First-principles data

compound & case & theory & remark & result \\
\hline
self-standing graphene sheet & one impact of a neutral 25 eV Ar atom, normal incidence, aimed at a point 0.1 Å from the middle of the widest gap between the top atoms, trajectory passing 1.32 Å and 1.36 Å from two topmost C atoms, slab at 0 K, at peak force on the projectile & r²SCAN molecular dynamics & one trajectory, not a mean & force acting on the projectile 26.5 eV/Å; internuclear distance between the projectile and the closest C atom 1.92 angstrom; projectile depth d below the host's uppermost atom (d < 0 above it) -1.13 angstrom; E$_k$(projectile) 6.49 eV \\
clean Si(100) surface with the p(2×2) buckled-dimer reconstruction & one impact of a neutral 75 eV Ar atom, impinging along the normal, 0.1 Å off the middle of the widest gap between top atoms, lateral distances 2.00 Å to Si sitting 1.4 Å below the top and 0.10 Å to Si sitting 2.7 Å below the top, 0 K slab, when the force on the projectile peaks & r²SCAN molecular dynamics & one trajectory, not a mean & force acting on the projectile 113.8 eV/Å; internuclear distance between the projectile and the closest Si atom 1.27 angstrom; E$_k$(projectile) 19.15 eV \\
uncovered (-111) face of HfO$_2$ in the monoclinic phase & one impact of a neutral 50 eV Kr atom, impacting along the normal, in-plane distances 0.80 Å from O (1.2 Å below the top) and 1.59 Å from Hf (1.2 Å below the top), at 0 K, when the force on the projectile peaks & r²SCAN molecular dynamics & one trajectory, not a mean & force acting on the projectile 38.5 eV/Å; internuclear distance between the projectile and the closest Hf atom 1.82 angstrom; projectile depth d below the host's uppermost atom (d < 0 above it) 0.40 angstrom; E$_k$(projectile) 19.45 eV \\
amorphous SiO$_2$ bearing F, in a rearranged configuration & one impact of a neutral 50 eV Ar atom, impacting along the normal, in-plane distances 0.56 Å from F (1.4 Å below the top) and 0.92 Å from Si (2.3 Å below the top), at 0 K, when the force on the projectile peaks & r²SCAN molecular dynamics & one trajectory, not a mean; a learned potential made the glass & force acting on the projectile 42.6 eV/Å; internuclear distance between the projectile and the closest F atom 1.41 angstrom; E$_k$(projectile) 26.55 eV \\
β-Si$_3$N$_4$(0001) terminated by 6.0 NH$_2$ and 6.0 NH per nm², dosed with 2.7 HCl per nm² & one impact of a neutral 25 eV Ar atom, incident along the normal, on a line that passes 1.67 Å from Cl 1.9 Å above the top and 1.51 Å from H 0.5 Å above the top, slab at 0 K, at the moment of the greatest force on the projectile & r²SCAN molecular dynamics & one trajectory, not a mean & force acting on the projectile 12.7 eV/Å; internuclear distance between the projectile and the closest H atom 1.82 angstrom; projectile depth d below the host's uppermost atom (d < 0 above it) 0.14 angstrom; E$_k$(projectile) 9.88 eV \\